DFT results

At the B1WC level, Ba3Mg2Cu2Bi4 (P-3m1) (+2% biaxial strain in the (0001) plane, other dimensions held) (remark: doubtful: the run may have ended in a false, metastable or unconverged electronic or spin state) shows a calculated bandgap of 0.35 eV.
According to r²SCAN, infinite-layer CuSrO2 (P4/mmm, No. 123) has a K0 of 124 GPa.
At the PET-MAD-S 1.6+D3(BJ) (machine-learned potential) level, the strontium magnesium chloride Sr2MgCl6 (C2/m, No. 12) (remark: without LO-TO splitting) shows a highest optical phonon frequency at Γ of 403 1/cm.
According to GGA-PBEsol, SnMn2F6 (P-31m) has a calculated bandgap of 1.96 eV.
According to LDA+U, VO2 (vanadium dioxide) (Fm-3m, No. 225) has a near-Fermi-level density of states (DOS, window half-width ≈ 0.2 eV) of 0.603 states/eV per atom, an average Fermi velocity of 1.943 10⁵ m/s, a spin polarization P close to the Fermi level of 91.78 % and a largest single-site spin moment (m_max) of 1.260 μ_B.
According to HSE, Pb2Cs2AsP (R3m, No. 160) has a volume per atom of 37.0 Å³ per atom.
At the RS-DDH level, CaC4O4 (calcium squarate) (I41/amd, No. 141) shows a calculated direct band gap of 7.085 eV.
At the HSE level, the yttrium gold arsenide Y3Au4As4 (Immm, No. 71) shows a calculated bandgap of 0.00 eV.